First-principles data

At the rVV10 level, GaSbSSe2 (P3m1) (remark: without LO-TO splitting) shows a highest zone-center phonon of 218 cm⁻¹. According to DFT (PBEsol), AgLuSeTe (R-3m, #166) has a hole mass (harmonic mean over directions) of 0.639 m_e. According to r2SCAN meta-GGA, strontium indium fluoride (SrInF6) (Fm-3m, #225) (remark: without LO-TO splitting) has a highest zone-center phonon of 517 cm⁻¹. At the HSEsol level, calcium cobalt germanide (CaCo2Ge2) (I4/mmm, #139) shows a computed band gap of 0.00 eV. According to DFT-LDA, beta-zirconium molybdate (ε_[001] = -0.75%, uniaxial) has a computed smallest direct gap of 2.929 eV. In the lab, CdS (P63mc) shows a band gap of 2.4 eV (bulk). According to HSE06 hybrid DFT, wurtzite cadmium sulfide (P63mc, #186) has a computed band gap of 1.98 eV. According to MACE-MPA-0+D3(BJ) (machine-learned potential), SrZnAsH (P3m1) has a volume of 17.9 Å³ per atom. According to HSE06 hybrid DFT, Al2AsIn2N3 (Pmm2, #25) has a volume of 15.3 Å³ per atom. According to DFT (PBEsol), the Mo-Al compound Mo3Al (Cmcm, #63) has a density of states within about 0.2 eV of the Fermi level of 0.907 states/eV per atom, a shear modulus (Hill average) of 63.43 GPa, a Young's modulus (Hill average) of 173.9 GPa, a Poisson's ratio (Hill average) of 0.371, a longitudinal speed of sound in a polycrystal of 5.977 km/s and a transverse speed of sound in a polycrystal of 2.705 km/s. According to r²SCAN+D3(BJ), K3Lu3S4Se2 (C2/m, #12) has a hole mass (harmonic mean over directions) of 0.496 m_e and an energy of mixing from KLuSe2 and KLuS2 in the P-3m1 structure of 4.518 meV/atom. According to DFT (PBEsol), AsGa2In2Sb3 (P3m1, #156) (biaxially strained by +3% in the (0001) plane) (remark: without LO-TO splitting) has a highest zone-center phonon of 205 cm⁻¹. At the Stillinger-Weber (force field) level, Cd3HgSSe2Te (Cm, #8) shows a shear modulus (Hill average) of 26.47 GPa, a Young's modulus (Hill average) of 67.80 GPa, a highest zone-centre vibration of the computed cell of 347.5 cm⁻¹, an energy of mixing from Cd3HgSe3Te and Cd3HgS3Te in the Cm structure of 5.117 meV/atom, a Poisson's ratio (Hill average) of 0.281 and a longitudinal speed of sound in a polycrystal of 3.727 km/s. According to PET-MAD-S 1.6 (machine-learned potential), sodium rubidium tantalum sulfide (NaRbTa2S4) (P-3m1, #164) has a lowest optical phonon at the zone centre (negative if imaginary) of 41.22 cm⁻¹, a mean lattice thermal conductivity at 300 K of 9.127 W/(m K), a lattice thermal conductivity across the c axis at 300 K of 12.43 W/(m K), a lattice thermal conductivity along the c axis at 300 K of 2.512 W/(m K) and a mean lattice thermal conductivity at 300 K with a single isotope of each element of 9.301 W/(m K). According to DFT (PBEsol), CoCuAl2 (P4/mmm) has a phonon-limited resistivity at 300 K of 12.8 μΩ cm. At the r²SCANh level, cesium sodium bismuth bromide (CsNa2BiBr6) (R3, #146) (ε_biax = +2.4% in the (0001) plane, all other strains zero) shows a computed smallest direct gap of 4.595 eV. At the MN12-SX level, ordered Hg0.5Zn0.5Se (Cm, #8) (under an applied pressure of 1 GPa) shows a computed smallest direct gap of 0.877 eV.